First-principles data

Q: What does rev-vdW-DF2 with HSE06 band edges give for Ba_W in tungsten trioxide (WO3) in No. 14 (μi = μi(pure element) for every species) (remark: not converged with the cell's size; not checked against measurements)?
A: The defect formation enthalpy with the Fermi energy at midgap is 6.07 eV and the most stable charge state with the Fermi level at midgap is 0.00 e.

Q: What does HSE06 hybrid DFT give for Sn on Al's site in Al8SbAs7 in F-43m (an ordered alloy, on the 16e site with 4 As neighbours at a mean 2.48 Å, with the pure elements as reservoirs) (remark: not checked against measurements)?
A: The defect formation enthalpy with the Fermi energy at midgap is 1.21 eV, the most stable charge state with the Fermi level at midgap is 1 e, the E_f(q = +1, EF = E_VBM) is 0.38 eV and the E_f(q = 0, EF = E_VBM) is 2.00 eV.

Task: estimate the rev-vdW-DF2 with HSE06 band edges result for Cd_Mo in 2H-molybdenum diselenide (μi = μi(pure element) for every species) (remark: not checked against measurements).
Answer: defect formation enthalpy with the Fermi energy at midgap 4.43 eV and most stable charge state with the Fermi level at midgap -1 e

Q: What does rev-vdW-DF2 with HSE06 band edges give for Ta_i in luzonite AlGa3As4 (ordered compound, μi set to the pure elements) (remark: a lower state may be missing; not checked against measurements)?
A: The defect formation enthalpy with the Fermi energy at midgap is 3.96 eV and the most stable charge state with the Fermi level at midgap is 1 e.

Q: What does r2SCAN with HSE06 band edges give for interstitial H in Zn2SnO4 in P4122 (with the pure elements as reservoirs) (remark: a lower state may be missing; not checked against measurements)?
A: The defect formation enthalpy with the Fermi energy at midgap is -0.81 eV and the most stable charge state with the Fermi level at midgap is 1 e.

Q: What does HSE06 hybrid DFT give for Re on Dy's site in Dy2O3 in Ia-3 (on the 8a site with 6 O neighbours at a mean 2.28 Å, with the pure elements as reservoirs) (remark: a hybrid suits this metal reservoir poorly; the guest's 4f shell is frozen; not checked against measurements)?
A: The defect formation enthalpy with the Fermi energy at midgap is 5.92 eV, the most stable charge state with the Fermi level at midgap is 1 e, the E_f(q = +4, EF = E_VBM) is -1.92 eV, the E_f(q = +3, EF = E_VBM) is -0.92 eV, the E_f(q = +2, EF = E_VBM) is 0.84 eV and the E_f(q = +1, EF = E_VBM) is 3.19 eV.

Q: What does r2SCAN with HSE06 band edges give for Se_O in zircon-type ZrSiO4 (μi = μi(pure element) for every species) (remark: not checked against measurements)?
A: The defect formation enthalpy with the Fermi energy at midgap is 7.21 eV and the most stable charge state with the Fermi level at midgap is 0.00 e.

Q: What does HSE06 hybrid DFT give for interstitial Mn in Aurivillius-phase SrBi2Ta2O9 in Cmc21 (with the pure elements as reservoirs) (remark: a lower state may be missing; a hybrid suits this metal reservoir poorly; not checked against measurements)?
A: The defect formation enthalpy with the Fermi energy at midgap is -2.48 eV, the most stable charge state with the Fermi level at midgap is 3 e, the E_f(q = +5, EF = E_VBM) is -9.99 eV, the E_f(q = +4, EF = E_VBM) is -9.50 eV, the E_f(q = +3, EF = E_VBM) is -8.12 eV and the E_f(q = +2, EF = E_VBM) is -5.24 eV.

Task: estimate the HSE06 hybrid DFT result for Se_S in cubic zinc sulfide (μi = μi(pure element) for every species) (remark: not checked against measurements).
Answer: defect formation enthalpy with the Fermi energy at midgap 0.33 eV, most stable charge state with the Fermi level at midgap 0.00 e and E_f(q = 0, EF = E_VBM) 0.33 eV

Task: estimate the r2SCAN+rVV10 with HSE06 band edges result for Ti_Bi in rhombohedral bismuth telluride in No. 166 (μi = μi(pure element) for every species) (remark: not checked against measurements).
Answer: defect formation enthalpy with the Fermi energy at midgap -1.08 eV and most stable charge state with the Fermi level at midgap 1 e

Q: What does HSE06 hybrid DFT give for Er_Al in Al4Sb3As in No. 215 (ordered compound, μi set to the pure elements) (remark: the guest's 4f shell is frozen; not checked against measurements)?
A: The defect formation enthalpy with the Fermi energy at midgap is -0.23 eV, the most stable charge state with the Fermi level at midgap is 0.00 e and the E_f(q = 0, EF = E_VBM) is -0.23 eV.

Q: What does rev-vdW-DF2 with HSE06 band edges give for interstitial Pd in MgZn7Se8 in F-43m (an ordered alloy, with the pure elements as reservoirs) (remark: a lower state may be missing; not checked against measurements)?
A: The defect formation enthalpy with the Fermi energy at midgap is 1.54 eV and the most stable charge state with the Fermi level at midgap is 0.00 e.